{"formula": "tetragonal GaNi6Mn", "sg": "P4/mmm", "xc": "SevenNet-0 (machine-learned potential)", "remark": "without LO-TO splitting", "maximum zone-center phonon frequency (no LO-TO splitting) [cm⁻¹]": 251}
{"formula": "rhombohedral VMn3Ag3Se8", "sg": "R-3m", "xc": "PBEsol", "total magnetic moment per atom [μB/atom]": 0.9}